DFT results

| crystal | system | method | remark | result |
|---|---|---|---|---|
| CH3CCHCCH2(ads) → CH3CCHCCH(ads) + H(ads) on NiSi(111) with mixed Ni/Si termination | - | RPBE//rev-vdW-DF2 | not checked against measurements | ΔE_rxn (species adsorbed separately) -0.09 eV |
| a-Si3N4 with 4.3 NH2/nm² and 4.3 NH/nm² | reaction C2H7ClNSi* + H* → C2H8ClNSi at a full inhibitor layer of dichlorodimethylsilane (bound by SiMe2Cl2 + H* → SiC2H6Cl* + HCl; 2.6 per nm²), 1.16 nm² cell | optB88-vdW//r2SCAN+rVV10 | r2SCAN+rVV10 missed its lab check on layers' densities and losses; its edge-sharing tetrahedra may be unusually reactive; one patch of a glass that a learned potential made; the slab has a lower form | reaction energy ΔE, products fully separated 3.45 eV |
| Si46N32C26H28 model of a-SiCN:H at 21 at% H | reaction Si-C + H2O → Si-OH + H-C of one molecule with one Si-C bond, at one 1.92 Å bond picked as typical, with the attacked Si bonded to 1 H, 1 N and 2 C, and the leaving C to 4 Si at angles of 97°, 111° and 119° to the bond | r2SCAN+rVV10 | this method missed its lab check on reaction energies; the glass is a bond-switching model; this glass's gap and easiest reactions may be those of defects | net reaction energy E_rxn (reference: molecule in vacuum and empty glass matrix, negative values favorable) -0.66 eV |
| elementary step SiHN(C(CH3)(NCH3))(CH3)* → SiN(C(CH3)(NCH3))(CH3)* + H* on the (10-15) surface of ruthenium | - | RPBE//rev-vdW-DF2 | not checked against measurements | ΔE_rxn (species adsorbed separately) -1.18 eV |
| the reaction TiCp(NH)* + H* → Ti(NH)* + CpH* on N/Ti-terminated TiN(100) | - | rev-vdW-DF2 | this method puts whole depositions too far uphill | ΔE_rxn (species adsorbed separately) 2.19 eV |
| reaction Ta(N(CH3)2)3(NH)* → Ta(N(CH3)2)2(NH)* + N(CH3)2* on N-terminated ε-TaN(10-11) | - | optB88-vdW//rev-vdW-DF2 | this method puts whole depositions too far uphill | ΔE_rxn (species adsorbed separately) -0.91 eV |
| reaction SiHCl3* → SiHCl2* + Cl* on Ru/Si-terminated CsCl-type RuSi(110) | - | r2SCAN+rVV10//rev-vdW-DF2 | not checked against measurements | ΔE_rxn (species adsorbed separately) -1.02 eV |
| elementary step NH3* + F* → NH2* + HF* on Al/Ni-terminated NiAl(110) | - | RPBE//rev-vdW-DF2 | not checked against measurements | ΔE_rxn (species adsorbed separately) 1.25 eV |
| scission of a ring bond in cyclo[CCHCHCHCH]*, yielding CHCHCHCHC*, on Ir(211) | - | RPBE//rev-vdW-DF2 | not checked against measurements | ΔE_rxn (species adsorbed separately) -0.46 eV |
| the reaction SiHI* → SiI* + H* on Si-terminated hexagonal MoSi2(10-11) | - | RPBE//rev-vdW-DF2 | not checked against measurements; the surface itself rearranges | ΔE_rxn (species adsorbed separately) -0.59 eV |
| a-HfO2 with a surface OH coverage of 6.7 per nm² | reaction O-H* + HfCl4 → O-HfCl3* + HCl at a full inhibitor layer of butylamine (bound by BuNH2 + OH* → C4H10N* + H2O; 4.2 per nm²), less one molecule per cell,, 1.19 nm² cell | HSE06-D3(BJ)//r2SCAN+rVV10 | not checked against measurements; one patch of a glass that a learned potential made | reaction energy from the separated reactants to the adsorbed products -1.16 eV |
| the reaction SiH3OC(CH3)(CHC(CH3)(O))* → SiH2OC(CH3)(CHC(CH3)(O))* + H* on Rh(211) | - | RPBE//rev-vdW-DF2 | not checked against measurements; a lower, chelated state may have been missed | ΔE_rxn (species adsorbed separately) -1.50 eV |
| the reaction C2* → 2 C* on Ni(111) | - | rev-vdW-DF2 | not checked against measurements | ΔE_rxn (species adsorbed separately) 0.36 eV |
| reaction MoO(OH)Br2* + H* → MoOBr2* + H2O* on the Mo(110) surface | - | RPBE//rev-vdW-DF2 | this method puts whole depositions too far uphill | ΔE_rxn (species adsorbed separately) 1.10 eV |
| Si(100)-(2×1), with one OH and one H on each dimer, and every OH on the same side of the row | reaction Mo(CO)6 → Mo(CO)5* + CO, 1.18 nm² cell | ωB97M-V//r2SCAN+rVV10 | not checked against measurements | reaction energy from the separated reactants to the adsorbed products 0.29 eV; reaction energy from the separated reactants to the separated products 0.44 eV; gaseous product desorption energy 0.14 eV |
| amorphous SiO2 with 4.1 OH per nm² | reaction O-H* + HfCpCl3 → O-HfCl3* + CpH (HfCpCl3 = trichloro(cyclopentadienyl)hafnium) at a full inhibitor layer of bis(dimethylamino)dimethylsilane (bound by SiMe2(NMe2)2 + H* → SiC4H12N* + C2H7N; 2.1 per nm²), 1.45 nm² cell | HSE06-D3(BJ)//r2SCAN+rVV10 | not checked against measurements; one patch of a glass that a learned potential made; the slab has a lower form | reaction energy from the separated reactants to the adsorbed products 0.28 eV |
| Al(C2H5)2Cl(a) → Al(C2H5)Cl(a) + C2H5(a) at the Al-terminated Al3Ta(110) surface | - | rev-vdW-DF2 | this method puts whole depositions too far uphill | ΔE_rxn (species adsorbed separately) 0.24 eV |
| CoH_ads → Co_ads + H_ads on CoSi2(111), Si-terminated | - | RPBE//rev-vdW-DF2 | this method puts whole depositions too far uphill | ΔE_rxn (species adsorbed separately) -0.20 eV |
| a-TiO2 with a surface OH coverage of 4.1 per nm² | reaction [C2H5O]* + Hf(NMe2)4 → NMe2* + [C2H5O]Hf(NMe2)3 (Hf(NMe2)4 = tetrakis(dimethylamido)hafnium) at a full inhibitor layer of ethanol (bound by EtOH + OH* → C2H5O* + H2O; 4.1 per nm²), less one molecule per cell,, 1.46 nm² cell | HSE06-D3(BJ)//r2SCAN+rVV10 | not checked against measurements; in the adsorbed product the ligand only bridges to the surface; one patch of a glass that a learned potential made | reaction energy from the separated reactants to the adsorbed products -1.57 eV |
| a-Ta2O5 with a surface OH coverage of 4.7 per nm² | reaction O-H* + Ru(EtCp)2 → O-Ru(EtCp)* + EtCpH (Ru(EtCp)2 = bis(ethylcyclopentadienyl)ruthenium) at a full inhibitor layer of bis(dimethylamino)dimethylsilane (bound by SiMe2(NMe2)2 + H* → SiC4H12N* + C2H7N; 3.1 per nm²), less one molecule per cell,, 1.27 nm² cell | rev-vdW-DF2//r2SCAN+rVV10 | not checked against measurements; one patch of a glass that a learned potential made; the slab has a lower form | reaction energy from the separated reactants to the adsorbed products 0.90 eV; reaction energy from the separated reactants to the separated products 2.17 eV |
| reaction AlH* → Al* + H* on the Al/Sc-terminated Al3Sc(111) surface | - | RPBE//rev-vdW-DF2 | this method puts whole depositions too far uphill | ΔE_rxn (species adsorbed separately) -0.19 eV |
| carbon-depositing step CNH* → NH* + C* on aluminum-terminated Al3Ti(110) | - | optB88-vdW//rev-vdW-DF2 | not checked against measurements | ΔE_rxn (species adsorbed separately) -1.02 eV |
| scission of surface-bound CH3C into surface-bound CH3 and a carbon adatom on Co(0001) | - | RPBE//rev-vdW-DF2 | not checked against measurements | ΔE_rxn (species adsorbed separately) 1.07 eV |
| CH2CHCH2(ads) → CH2CHCH(ads) + H(ads) on IrAl(110) with mixed Al/Ir termination | - | r2SCAN+rVV10//rev-vdW-DF2 | not checked against measurements | ΔE_rxn (species adsorbed separately) 0.22 eV |
| elementary step AlH3* + CuCl* → AlH3Cl* + Cu* on Al-terminated θ-CuAl2(001) | - | r2SCAN+rVV10//rev-vdW-DF2 | this method puts whole depositions too far uphill; the surface itself rearranges | ΔE_rxn (species adsorbed separately) -0.35 eV |
| surface reaction Al(acac)I(ads) → AlI(ads) + acac(ads) on the Al/Rh termination of RhAl(110) | acac: acetylacetonate | r2SCAN+rVV10//rev-vdW-DF2 | this method puts whole depositions too far uphill; a pose with a barely broken bond is lower | ΔE_rxn (species adsorbed separately) 1.14 eV |
| the reaction cyclo[CH2CH2CH2CH2CH2CH]* → cyclo[CH2CH2CH2CH2CHCH]* + H* on Cu(111) | - | optB88-vdW//rev-vdW-DF2 | not checked against measurements | ΔE_rxn (species adsorbed separately) -0.06 eV |
| a-Al2O3 with a surface OH coverage of 7.2 per nm² | reaction HfCp2Me2 → Hf(C5H5)2Me* + Me* (HfCp2Me2 = bis(cyclopentadienyl)dimethylhafnium), 1.11 nm² cell | rev-vdW-DF2//r2SCAN+rVV10 | not checked against measurements; one patch of a glass that a learned potential made; other bonds change too; the slab has a lower form | energy of the adsorbed products relative to the separated reactants, with surface annealing -1.29 eV |
| Mo(HBr)NBr* → MoNBr* + HBr* on the Mo/N-terminated β-Mo2N(001) surface | - | r2SCAN+rVV10//rev-vdW-DF2 | this method puts whole depositions too far uphill | ΔE_rxn (species adsorbed separately) -0.17 eV |
| H-covered 4H-SiC(000-1) with bilayer steps, apart from the reacting sites | reaction SiH2Cl2(g) → SiH2Cl* + Cl* (dissociative adsorption) at two neighbouring atoms of a step's edge (bare Si and bare Si), 2.62 nm² cell | r2SCAN+rVV10 | not checked against measurements; a structure isn't fully relaxed; its electronic state is in doubt | E_rxn (product vs. separated reactants) -3.14 eV |
| TiHI3* ⟶ TiI3* + H* at the Al-terminated (110) facet of γ-phase TiAl | - | optB88-vdW//rev-vdW-DF2 | this method puts whole depositions too far uphill | ΔE_rxn (species adsorbed separately) -0.05 eV |
| dissociation of adsorbed CH2C(CH2)NH2 into adsorbed CH2C(CH2)NH and an adsorbed H atom on Ni-terminated δ-Ni2Si(100) (axes b < a < c) | - | RPBE//rev-vdW-DF2 | not checked against measurements | ΔE_rxn (species adsorbed separately) 0.52 eV |